a-ZnO-In2O3-SnO2 (molar ratio 69.3:11.7:19) was studied in r2SCAN+rVV10 (remark: a learned potential made the glass), where its density equals 6.159 g/cm³, its Young's modulus equals 107 GPa, its mean coordination of the cations equals 4.80, its mean bond length equals 2.045 Å and its formation energy equals -1.65 eV/atom.

Within r2SCAN+rVV10, amorphous B53Si26P21 oxide (remark: a learned potential made the glass) is found to have a density of 2.214 g/cm³, a Young's modulus of 42.9 GPa, a mean coordination of the cations of 3.55, a mean bond length of 1.485 Å and a formation energy of -2.57 eV/atom.

amorphous Fe54Co28Hf18 alloy (at.%) was studied in r²SCAN (remark: a learned potential made the glass), where its density equals 9.856 g/cm³, its mean coordination equals 12.5, its mean bond length equals 2.662 Å and its formation energy equals -0.00916 eV/atom.

Within r²SCAN, a-La2O3–TiO2–Nb2O5 (37.1 mol% La2O3, 48.5 mol% TiO2, 14.4 mol% Nb2O5) (remark: a learned potential made the glass) is found to have a static dielectric constant of 25.0.

a-HfO2–Y2O3–TiO2 (80 mol% HfO2, 8.1 mol% Y2O3, 11.9 mol% TiO2) was studied in r2SCAN with HSE06's shift (remark: a learned potential made the glass), where its computed Tauc gap equals 4.33 eV and its refractive index at 633 nm equals 2.110.

Within r2SCAN with HSE06's shift, a-HfO2–TiO2–Al2O3 (52.9 mol% HfO2, 41.3 mol% TiO2, 5.8 mol% Al2O3) (remark: a learned potential made the glass) is found to have a computed Tauc gap of 4.27 eV and a refractive index at 633 nm of 2.171.

a-SiO2–Y2O3 (85.7 mol% SiO2, 14.3 mol% Y2O3) was studied in r2SCAN with HSE06's shift (remark: a learned potential made the glass), where its computed Tauc gap equals 6.59 eV and its refractive index at 633 nm equals 1.611.

Within r²SCAN, amorphous Sn60In40 oxide (remark: a learned potential made the glass) is found to have a static dielectric constant of 14.8.

amorphous Fe68Co19Sc13 alloy (at.%) was studied in r²SCAN (remark: a learned potential made the glass), where its density equals 6.983 g/cm³, its mean coordination equals 12.5, its mean bond length equals 2.649 Å and its formation energy equals 0.0385 eV/atom.

Within r2SCAN+rVV10, a-Nb2O5–Al2O3–TiO2–GeO2 (23.9 mol% Nb2O5, 21 mol% Al2O3, 29 mol% TiO2, 26.1 mol% GeO2) (remark: a learned potential made the glass) is found to have a density of 4.087 g/cm³, a Young's modulus of 99.7 GPa, a mean coordination of the cations of 5.06, a mean bond length of 1.886 Å and a formation energy of -2.81 eV/atom.

Within r2SCAN+rVV10, a-Ge15Si22Te24Se39 (at.%) (remark: a learned potential made the glass) is found to have a density of 4.015 g/cm³, a Young's modulus of 15.8 GPa, a mean coordination of 2.72, a mean bond length of 2.430 Å and a formation energy of -0.187 eV/atom.

a-HfO2–Y2O3 (75 mol% HfO2, 25 mol% Y2O3) was studied in r2SCAN with HSE06's shift (remark: a learned potential made the glass), where its computed Tauc gap equals 5.50 eV and its refractive index at 633 nm equals 2.041.

Within r²SCAN, amorphous Fe61Zr10Ta9Si20 alloy (at.%) (remark: a learned potential made the glass) is found to have a density of 8.012 g/cm³, a mean coordination of 12.3, a mean bond length of 2.676 Å and a formation energy of -0.122 eV/atom.

Within r2SCAN with HSE06's shift, a-Al2O3–ZrO2–SiO2 (43.9 mol% Al2O3, 46 mol% ZrO2, 10.1 mol% SiO2) (remark: a learned potential made the glass) is found to have a computed Tauc gap of 5.58 eV and a refractive index at 633 nm of 1.833.

Within r2SCAN+rVV10, a-HfO2–ZrO2–SiO2–BaO (35 mol% HfO2, 32 mol% ZrO2, 17 mol% SiO2, 16 mol% BaO) (remark: a learned potential made the glass) is found to have a density of 6.072 g/cm³, a Young's modulus of 89.8 GPa, a mean coordination of the cations of 6.09, a mean bond length of 2.210 Å and a formation energy of -3.52 eV/atom.

Within r²SCAN, amorphous La63Zr37 oxide (remark: a learned potential made the glass) is found to have a static dielectric constant of 25.4.

Within r2SCAN+rVV10, amorphous Si72H28 at 1.887 g/cm³ (remark: a learned potential made the glass) is found to have a Young's modulus of 65.0 GPa, a mean coordination of 3.99, a mean bond length of 2.354 Å, a formation energy of 0.204 eV/atom and a pressure of -0.076 GPa.

a-Si0.61Al0.15Mg0.13B0.11O0.76N0.65 was studied in r²SCAN (remark: a learned potential made the glass), where its static dielectric constant equals 7.31.

a-Ge16As18Te11Se55 (at.%) was studied in r2SCAN with HSE06's shift (remark: a learned potential made the glass; this method failed a lab check: Tauc gap, between like materials), where its computed Tauc gap equals 1.44 eV.

Within r²SCAN, a-Al2O3–HfO2–Ta2O5 (38.3 mol% Al2O3, 58.2 mol% HfO2, 3.5 mol% Ta2O5) (remark: a learned potential made the glass) is found to have a static dielectric constant of 13.7.

Within r2SCAN with HSE06's shift, amorphous HfO2-doped ZrO2 (12 mol% HfO2) (remark: a learned potential made the glass) is found to have a computed Tauc gap of 4.98 eV and a refractive index at 633 nm of 2.218.

Within r2SCAN+rVV10, a-ZrO2–BaO–TiO2 (76 mol% ZrO2, 17 mol% BaO, 7 mol% TiO2) (remark: a learned potential made the glass) is found to have a density of 5.364 g/cm³, a Young's modulus of 113 GPa, a mean coordination of the cations of 6.66, a mean bond length of 2.268 Å and a formation energy of -3.59 eV/atom.

a-HfO2–Ta2O5–La2O3–SiO2 (67.1 mol% HfO2, 15.5 mol% Ta2O5, 8.7 mol% La2O3, 8.7 mol% SiO2) was studied in r2SCAN with HSE06's shift (remark: a learned potential made the glass), where its computed Tauc gap equals 5.11 eV and its refractive index at 633 nm equals 2.064.

amorphous In69Sn19Ga12 oxide was studied in r2SCAN with HSE06's shift (remark: a learned potential made the glass), where its refractive index at 633 nm equals 2.090.